DFT results

## transition state of the gas-phase reaction SiCl3(CH2CH2CH3) + Si(OH)3(Si(OH)3) → Si(OH)3(SiCl2(CH2CH2CH3)) + SiCl(OH)3, singlet path; second reactant: a molecular model of an oxygen vacancy, which is an Si-Si bond; surface modeled: silica
ωB97X-D3(BJ) results
remark: another of the model's groups binds in the highest saddle, which may lie too low
Si-Cl distance (breaking bond): 2.78 Å
Mayer bond order of the scissile silicon–chlorine bond: 0.31
silicon–silicon separation in the breaking bond: 2.76 Å
Mayer bond order of the breaking Si-Si bond: 0.29
forming Si–Si bond length: 2.75 Å
Mayer BO (Si-Si, forming): 0.41

## gaseous SiCl(OSiH3)⁻, doublet, anion of: chloro(siloxo)silicon
ωB97X-D3(BJ) results
distance between the central Si atom and a coordinating Cl atom: 2.262 Å
distance between the central Si atom and a coordinating O atom: 1.726 Å
Cl-Si-O angle (at the central atom): 96 degrees

## gaseous SiCl(OEt)⁺, doublet, cation of: chloro(ethoxo)silicon
ωB97X-D3(BJ) results
silicon–chlorine distance: 1.971 Å
silicon–oxygen distance: 1.561 Å
angle between the Si–Cl and Si–O bonds: 119 degrees

## transition state of the gas-phase reaction SiCl3(CH2CH2CH3) + cyclo[NHSiH2NHSiH2] → SiCl2(CH2CH2CH3)(cyclo[NSiH2NHSiH2]) + HCl, singlet path; second reactant: a molecular model of a silazane ring of two Si; surface modeled: silicon nitride
ωB97X-D3(BJ) results
Si-Cl distance (breaking bond): 2.81 Å
Mayer bond order of the scissile silicon–chlorine bond: 0.35
H-N distance (breaking bond): 1.08 Å
Mayer bond order of the scissile hydrogen–nitrogen bond: 0.69
length of the forming Si–N bond: 1.80 Å
Mayer bond order (MBO) of the Si–N bond being formed: 0.93

## reactant complex of the gas-phase oxidative addition Rh(MeCp) + SiH2Cl2 → Rh(SiH2Cl)(MeCp)Cl, in the S = 1 spin state
ωB97X-D3(BJ) results
Si–Cl separation for the bond that undergoes scission in the reaction: 2.08 Å
Si–Cl Mayer BO (bond cleaved in the reaction): 1.07
r(Rh–Si) for the bond made in the reaction: 2.28 Å
Mayer bond order of the Rh–Si bond formed in the reaction: 0.85
r(Rh–Cl) for the bond made in the reaction: 3.30 Å
Mayer bond order of the Rh–Cl bond formed in the reaction: 0.08

## reactant complex (RC) of the silylation CuCl(g) + Si$_{2}$Cl$_{6}$(g) → Cu(SiCl$_{3}$)(g) + SiCl$_{4}$(g), 2S+1 = 1
ωB97X-D3(BJ) results
r(Si–Cl) for the bond made in the reaction: 5.06 Å
Mayer bond order of the Si–Cl bond formed in the reaction: 0.00

## an intermediate of the gas-phase silylation PtCl2(CO)2 + Si2H6 → Pt(SiH3)Cl(CO)2 + SiH3Cl, singlet, whose only reacting bonds are the old Pt-Cl and the new Pt-Si
ωB97X-D3(BJ) results
r(Si–Cl) for the bond made in the reaction: 3.16 Å
Mayer bond order of the Si–Cl bond formed in the reaction: 0.10

## the transition state of the gas-phase silylation TaCl5 + Si2Cl6 → Ta(SiCl3)Cl4 + SiCl4, singlet path
ωB97X-D3(BJ) results
length of the forming Si–Cl bond: 2.13 Å
Mayer bond order (MBO) of the Si–Cl bond being formed: 0.92

## gaseous SiCl3(NMe2)⁺, doublet, cation of: trichloro(dimethylamino)silane
ωB97X-D3(BJ) results
distance between the central Si atom and a coordinating Cl atom: 1.989 Å
silicon–nitrogen distance: 1.834 Å
θ_Cl-Si-Cl: 114 degrees
smallest Cl–Si–N bond angle: 104 degrees
∠(Cl–Si–N)_max: 107 degrees

## transition state for gas-phase oxidative addition of SiH2Cl2 to PtCl2(CO) to give Pt(SiH2Cl)Cl3(CO), reaction path with spin multiplicity 1
ωB97X-D3(BJ) results
Si-Cl distance (breaking bond): 2.22 Å
Mayer bond order of the scissile silicon–chlorine bond: 0.82
length of the forming Pt–Si bond: 2.69 Å
Mayer bond order (MBO) of the Pt–Si bond being formed: 0.30
length of the forming Pt–Cl bond: 2.33 Å
Mayer bond order (MBO) of the Pt–Cl bond being formed: 0.47

## intermediate in the aqueous cleavage of the Si-Cl bond of Si(OSiH3)(OH)2-Cl (a cluster model of SiO2 with leftover Cl) by F⁻, 3 further explicit waters, etchant at 1 mol/L, associative path; at this point: adduct
B3LYP-D4/C-PCM results
Si–Cl_LG distance (LG: leaving group): 2.381 Å
new Si–F bond length: 1.711 Å
angle subtended at the central atom by the added group and the leaving group: 177 degrees

## aqueous-phase Si(OSiH$_{3}$)$_{2}$(OH)-Cl, starting species, no attack yet on the dash-marked bond
B3LYP-D4/C-PCM results
Si–Cl_LG distance (LG: leaving group): 2.073 Å

## the gas-phase silylation SiH3Cl + SiH4 → Si2H6 + HCl
ωB97X-D3(BJ) results
r(Si–Cl) of the reacting bond in the first reactant: 2.05 Å
Mayer bond order (MBO) of the reactive Si–Cl bond in the first reactant: 1.13
q$_{Hirshfeld}$(Si) in the first reactant: 0.34 e
second reactant's reacting H–Si bond length: 1.48 Å
Mayer's bond order for the reacting hydrogen-silicon bond in the second-listed reactant: 0.96

## protonolysis reaction SiCl$_{4}$(g) + N$_{2}$H$_{4}$(g) → SiCl$_{3}$NHNH$_{2}$(g) + HCl(g)
ωB97X-D3(BJ) results
r(Si–Cl) of the reacting bond in the first reactant: 2.02 Å
Mayer bond order (MBO) of the reactive Si–Cl bond in the first reactant: 1.25
q$_{Hirshfeld}$(Si) in the first reactant: 0.34 e
second reactant's reacting H–N bond length: 1.02 Å
Mayer's bond order for the reacting hydrogen-nitrogen bond in the second-listed reactant: 0.99

## pre-reaction complex of the gas-phase oxidative addition Ru(CO)$_{3}$ + SiH$_{2}$Cl$_{2}$ → Ru(SiH$_{2}$Cl)Cl(CO)$_{3}$, 2S+1 = 1
ωB97X-D3(BJ) results
Si–Cl separation for the bond that undergoes scission in the reaction: 2.08 Å
Si–Cl Mayer BO (bond cleaved in the reaction): 1.00
r(Ru–Si) for the bond made in the reaction: 3.65 Å
Mayer bond order of the Ru–Si bond formed in the reaction: 0.00
r(Ru–Cl) for the bond made in the reaction: 2.49 Å
Mayer bond order of the Ru–Cl bond formed in the reaction: 0.32

## reactant complex (RC) of the protolysis SiHCl$_{3}$(g) + N$_{2}$H$_{4}$(g) → SiHCl$_{2}$NHNH$_{2}$(g) + HCl(g), 2S+1 = 1
ωB97X-D3(BJ) results
Si–Cl separation for the bond that undergoes scission in the reaction: 2.10 Å
Si–Cl Mayer BO (bond cleaved in the reaction): 1.05
H–N separation for the bond that undergoes scission in the reaction: 1.02 Å
H–N Mayer BO (bond cleaved in the reaction): 0.98
r(Si–N) for the bond made in the reaction: 2.03 Å
Mayer bond order of the Si–N bond formed in the reaction: 0.70